Simulation summary

When YZr2NbO8 (I-4) is calculated with DFT (PBEsol) (remark: doubtful), the directionally averaged hole effective mass (harmonic mean) is 1.834 m₀. When LaPdAs (#194) is calculated with DFT (PBEsol), the V/N is 21.7 A^3/atom.